Calculated properties

Within TASK, H interstitial near the polar-face interfaces of SiO2 on 4H-SiC, model 3 (interface 2, 4H-SiC(000-1) (C face) against a-SiO2, site 2.0 Å into the SiO2, nearest neighbours 1 C for charge +1 and 1 C for charge -1) (remark: one site in one model; a metastable level in HSE06; includes a wider rearrangement of the stack; its rebonding leaves an atom further out short of a bond; the H stays a proton, with its electrons on the stack's own atoms; its depth differs with its charge; the same calculation in HSE06 missed its lab check) is found to have a position of the +1/0 charge transition level relative to the valence-band maximum of 4H-SiC of 0.61 eV and a position of the 0/-1 charge transition level relative to the valence-band maximum of 4H-SiC of 0.41 eV. An O atom (neighbours Ga at 1.89 Å (which has 5 O), Zn at 2.11 Å (5 O), In at 2.13 Å (6 O), In at 2.25 Å (6 O)) in amorphous InGaZnO4 quenched at 3 K/ps (pristine, quenched model 8, 1 eV broadening, energies calibrated against the measured ZnO peak) was studied in LAK with a full core hole on r2SCAN geometries (remark: not checked against measurements; a learned potential made the glass), where its O K-edge XANES peak height (absolute cross section, peak 1 of 3) equals 1.28 Mb, its σ_peak (O K-edge, 2nd of 3 peaks) equals 0.74 Mb and its absolute height of the 3rd of 3 oxygen K-edge absorption peaks equals 0.57 Mb. An O atom (bonded to 3 Ga; 3.06 Å from the defect) at an O vacancy holding one H (charge -1; as H on metal; the missing O was bonded to 3 Ga; nearest metals Ga at 1.4 Å, Ga at 1.7 Å, Ga at 2.1 Å, Ga at 3.1 Å and Ga at 3.5 Å) in Ga2O3 (amorphous) was studied in HSE06 on r2SCAN geometries (remark: such values missed their lab check; a learned potential made the glass; metals trap two of the electrons), where its C_Q (e²qQ/h) of ¹⁷O equals 5.49 MHz. The H interstitial next to a substitutional Pt atom (H_{i}–Pt_{Si}) in Si (silicon) (lowest formation energy configuration for each q) was studied in HSE06, where its relaxation volume in charge state 0 equals 1.1 Å^3, its lower bound over defect orientations of the formation energy change per unit tensile biaxial strain in the (001) plane, defect charge 0 equals -20 meV/%, its max. slope of formation energy vs. (001) biaxial tensile strain across orientational variants of the defect, charge 0 equals -3 meV/%, its lowest slope of formation energy vs. tensile strain among defect orientations, uniaxial stress along [110], charge 0 equals -40 meV/% and its dE_f/dε for uniaxial stress ∥ [110] (ε > 0 in tension, q = 0, max. over orientations) equals 37 meV/%. An O atom (bonded to 2 In and 1 Ga; 3.20 Å from the defect) at interstitial H (charge +1; as a hydroxyl; nearest metals Ga at 2.2 Å, Ga at 2.4 Å, Ga at 2.7 Å, Ga at 2.7 Å and Ga at 2.8 Å) in amorphous In-Ga-O with In:Ga = 1:2 was studied in LAK on r2SCAN geometries (remark: such values missed their lab check; a learned potential made the glass; includes a lasting rearrangement of the glass), where its C_Q (e²qQ/h) of ¹⁷O equals 4.63 MHz. Within PBEsol on HSE06 geometries, a Sn-vacancy complex (V_{C}–Sn_{C}) in C (carbon) (Fd-3m) (charge +1, spin 1/2, about C2h symmetry, nucleus: Sn with 6 C at 2.09 to 2.10 Å, part of the defect, 2.09 Å from the atom with the most spin) (remark: not a gapped ground state in this method) is found to have a ∫(ρ↑ − ρ↓) dV over the atom's Voronoi cell of 0.018 electrons. Within PBEsol, anatase TiO2 with 2 Y for Ti and 1 O vacancy in 24 formula units (lowest arrangement found, stress-free, space group Pm, the ideal anatase cell's axes a ≤ b) (remark: the same calculation in PBEsol on the r2SCAN+rVV10 structure missed its lab check) is found to have an ε_∞ along a of 6.16, a clamped-ion permittivity along the b axis of 6.38 and an ε_∞ along c of 5.83. the aqueous conversion of [Ce(C6H6NO6)(H2O)5] (distorted capped square antiprismatic, doublet, ligand bound by 1 amine N and 3 carboxyl O) to [Ce(C6H6NO6)(H2O)2] (trigonal prismatic, doublet, ligand bound by 1 amine N and 3 carboxyl O) (balanced by liquid water; ligand, in any protonation state: nitrilotriacetate) was studied in ωB97M-V/SMD//B3LYP-D4 with no outer waters (remark: not checked against measurements), where its standard Gibbs energy change at 25 °C equals 10.3 kJ/mol. cyclo[C(CH3)CH2CH2CHCH] adsorbed on Si-terminated ZrSi2(021) (axes c < a < b) was studied in rev-vdW-DF2 (remark: this method missed its lab check), where its formation energy (reference species: CH4(g), H2(g)) equals 4.55 eV. gaseous BCl(OH) (name: chloro(hydroxo)boron) was studied in binary-encounter-Bethe (BEB) theory on Hartree-Fock orbitals with an ωB97M-V threshold (remark: this method missed its lab check), where its peak electron-impact total ionization cross section (TICS) equals 6.55 Å². A Se vacancy next to a Nb dopant on a W site (V_{Se}–Nb_{W}) in 2H-tungsten diselenide (2H polytype, at the measured lattice, charge -1, atom: Nb with 5 Se at 2.54 to 2.57 Å and 4 W at 3.11 to 3.27 Å, part of the defect) was studied in r2SCAN, where its QTAIM atomic charge of Nb in the ground state equals 1.32 e. A Zn dopant on an In site next to a N dopant on an O site (Zn_{In}–N_{O}) in bixbyite indium oxide (charge +2, spin 1, on the In site with 6 O at a mean 2.19 Å, about C1 symmetry, nucleus: Zn with 4 O at 1.98 to 2.10 Å and 1 N at 2.21 Å, part of the defect, 2.21 Å from the atom with the most spin) was studied in PBEsol on HSE06 geometries, where its C_Q(⁶⁷Zn) equals 40.2 MHz and its ∫(ρ↑ − ρ↓) dV over the atom's Voronoi cell equals 0.040 electrons. One extra P atom in CoSi2 (cobalt disilicide) (Fm-3m) (in a Co site, the original Co pushed off it) was studied in LAK + defect scattering theory (remark: not checked against measurements; a host atom left its site as it relaxed; probably only metastable against splitting into two defects), where its residual resistivity per atomic percent in the dilute limit equals 14.0 μΩ cm per at.%. Within r2SCAN+rVV10, the band of the bend of SiH bonded to two Ge and Si (2 modes per cell) at the reacting site after the step AsH3(g) → AsH2* + H* (at the two atoms of one dimer (bare Si and bare Si)) on clean (001) surface of Si0.25Ge0.75, 2×1-reconstructed (in-plane cell area of 2.5 nm²) (remark: not checked against measurements; the product may have lower forms) is found to have an I_IR per cell (E ⊥ surface) of 0.2 km/mol. A surface Hf atom (bonded to 6 O, and to S of the adsorbate; 1.6 Å below the adsorbate-free surface's top heavy atom) beside reacted COS (turned into CHO2S (with OH from the slab, on Hf)) on hydroxylated monoclinic HfO2(-111), with 2.3 terminal OH and 2.3 bridging OH per nm² (coverage 0.76 per nm²) was studied in r2SCAN ΔSCF on r2SCAN+rVV10 geometries (remark: its lab check passed, but had no case like this; its calibration, in a metal, may not carry over; other products may be lower; less sure for a transition metal in a compound), where its Hf 4f7/2 core ionization energy (relative to the vacuum level of the surface with no adsorbate, calibrated using one experimental peak) equals 21.50 eV. the first transition state in the aqueous cleavage of the In-O bond of In(OH)2(H2O)-OIn(OH)2(H2O) (a cluster model of In2O3) by NH2OH (by its O) (3 further explicit waters, etchant at 1 mol/L, a path on which the metal first binds the new group; at this point: In-N forms) was studied in B3LYP-D4/C-PCM, where its length of the In–O bond to the leaving group equals 2.157 Å, its absolute value of the imaginary frequency equals 79 cm-1, its internuclear distance of the nascent In–N bond equals 3.116 Å and its entering group–reaction centre–leaving group angle equals 68 degrees. hexagonal ZnO (P63mc) with P substituting for 6.25% of the Zn atoms (2.6×10²¹ cm⁻³) (supercell with periodic neutral dopants, lattice constants from r2SCAN for the undoped host, m site, no spin-orbit) was studied in TASK on r2SCAN geometries (remark: the same calculation in HSE06 missed its lab check), where its increase in the optical gap ΔE_g,opt (undoped host, rigid bands, equal electron density) equals 1.948 eV, its rigid-band electron optical effective mass of the undoped host at equal carrier density equals 0.559 m_e and its unscreened plasma energy of the undoped host in the rigid-band approximation at the same electron concentration equals 2.55 eV. AlAs (aluminum arsenide) (F-43m) ((110) biaxial tension, equal in-plane strains, zero out-of-plane normal stress) was studied in r2SCAN (remark: on a k-mesh that may miss the band edges), where its theoretical band gap at 10% biaxial strain equals 0.45 eV, its theoretical band gap at 12% biaxial strain equals 0.11 eV, its theoretical band gap at 14% biaxial strain equals 0.00 eV, its theoretical band gap at 16% biaxial strain equals 0.00 eV, its theoretical band gap at 18% biaxial strain equals 0.00 eV and its theoretical band gap at 20% biaxial strain equals 0.00 eV. Within PBEsol ΔSCF on r2SCAN+rVV10 geometries, a C atom (bonded to 3 H and C) of intact adsorbed Pt(MeCp)Me3 on pristine cobalt (0001) substrate (adsorbate coverage of 1.19 per nm²) (remark: not checked against measurements; at best metastable, as a reacted form is lower) is found to have a core-level C 1s binding-energy shift (relative to C bonded to 3 H and C in gaseous Pt(MeCp)Me3, after adding the adsorbate-free surface's work function) of -0.66 eV. the encounter complex for gas-phase formation of Nb(N(CH3)2)(CH3)2Cl2 and SiH3CH3 from Nb(CH3)3Cl2 and SiH3N(CH3)2 by ligand exchange (singlet state) was studied in PBE0-D3(BJ)//ωB97X-D3(BJ) (remark: not checked against measurements), where its H − H(separated reactants) at 298 K equals -6.0 kJ/mol. Within HSE06 ΔSCF, an Al atom (bonded to 4 O at 1.68 to 1.82 Å; 2.3 Å from the defect's centre; 1.1 Å into the amorphous Al2O3 from the interface) at an O vacancy with added H (charge +3; 0.6 Å into the amorphous Al2O3 from the interface) in a stack of a-Al2O3 on a-SiO2 (remark: atoms' shifts narrowly missed their lab check; one small model of the interface; includes a wider rearrangement of the stack; atoms move off their sites; the passivant doesn't stay bonded at the defect; the frozen core made Al's shifts 12% off in test molecules) is found to have a ΔE_B(Al 2p) referenced to the average line position inside the a-Al2O3 layer without the defect of 2.33 eV. Within PBEsol, random substitution of tungsten by iridium in W (tungsten) (Im-3m) (c = 12.0/100 per lattice site) is found to have a typical Ir–Ir NN distance of 2.85 Å, a typical distance d(Ir–W) to the closest W atom of 2.66 Å and a typical W–W NN distance of 2.67 Å. Ir(CH2CHCH2)(CO)3 on NH/Ir(111) at a precoverage of 5.6 NH/nm² (in-plane cell area 1.61 nm²) was studied in optB88-vdW//rev-vdW-DF2 (remark: the same calculation in rev-vdW-DF2 missed its lab check on clean surfaces; a bond is so stretched that an adsorbate may be little more than its pieces; a ligand is bound by another atom than usual; the layer rearranges into a higher form than its reference, and a lower one may exist; an adsorbed state may be short-lived; it may split as it lands; the layer has a lower arrangement that the search missed; the search may have missed a lower arrangement of the layer), where its weakening of adsorption relative to the clean surface (positive if weaker) equals 1.06 eV. The O atom (of those within 4 Å) whose 1s level changes most at interstitial H (charge -1) in amorphous Ga-Zn-O with Ga:Zn = 5:1 was studied in r2SCAN ΔSCF (remark: not checked against measurements; a learned potential made the glass; some sites include a lasting rearrangement of the glass; most sites probably have a lower form), where its 1σ of the O 1s CLS (N = 32 sites) equals 0.51 eV.